Calculated properties

With r²SCAN+D3(BJ), we obtain for Se3 Sn1 Te1 V1 in Cm a volume of 25 Å³ per atom. Calculations on the lutetium niobium vanadium oxide Lu2NbVO8 in I-4m2 with PBEsol yield a volume of 13 Å³ per atom. With LDA, we obtain for Al1 As3 B1 Ga1 in Cm a volume of 19 Å³ per atom. Calculations on intermetallic Ag5Al4 in Immm (+2.4% isotropic strain within the (010) plane) with PBEsol yield a volume of 16 Å³ per atom.